Computed values

r2SCAN+rVV10 predicts that Mo$_7$Ta$_8$S in P4mm has a formation energy of -0.3 eV/atom.